Within PBEsol, Ti3AgGa2 [P4/mmm, no. 123] (remark: without LO-TO splitting) is found to have a highest Γ-point phonon frequency of 269 1/cm.

NaLiGa2Te4 [I-4, no. 82] was studied in HSE06 (remark: without LO-TO splitting), where its highest Γ-point phonon frequency equals 250 1/cm.

Pd2InHf [P4/mmm, no. 123] (at the lattice parameters of Pd2InAl) was studied in PBEsol (remark: without LO-TO splitting), where its highest Γ-point phonon frequency equals 190 1/cm.

Within SevenNet-l3i5+D3(BJ) (machine-learned potential), CaMg5P4 [P-3m1, no. 164] (under biaxial strain of +0.8% in the (0001) plane) (remark: without LO-TO splitting) is found to have a highest Γ-point phonon frequency of 309 1/cm.